Ti4Mn3Cu (Im-3m), double counting: fixed, kelvin: 600 / PBEsol+DMFT at 600 K with a fixed double counting / proportion of states on the magnetic ions at the poorer edge of the DMFT band gap, defined as 0 if the gap is absent or set by a broad band: 0.0 % / average long-lived magnetic moment of the Mn atoms from DMFT: 0.5 μB
YFe$_6$Al$_6$ (No. 71), double counting: fixed, kelvin: 600 / PBEsol+DMFT at 600 K with a fixed double counting / proportion of states on the magnetic ions at the poorer edge of the DMFT band gap, defined as 0 if the gap is absent or set by a broad band: 0.0 %
TaMnP (No. 62), double counting: fixed, kelvin: 600 / PBEsol+DMFT at 600 K with a fixed double counting / proportion of states on the magnetic ions at the poorer edge of the DMFT band gap, defined as 0 if the gap is absent or set by a broad band: 0.0 %
RbVF$_3$ (No. 221), double counting: following, kelvin: 600 / PBEsol+DMFT at 600 K / proportion of states on the magnetic ions at the poorer edge of the DMFT band gap, defined as 0 if the gap is absent or set by a broad band: 84 %